First-principles data

At the r2SCAN+SOC level, a bismuth-for-antimony substitution in NiAs-type CoSb (1 out of 16) shows an average DOS within approximately ±0.4 eV of the Fermi level of 0.679 states/eV per atom.